RaH2 [P4/nmm] / r²SCAN / theoretical density: 6.04 g cm⁻³ / formation energy ΔE_cp relative to the most competing phases: 22 meV per atom / cohesion energy: 2.56 eV/atom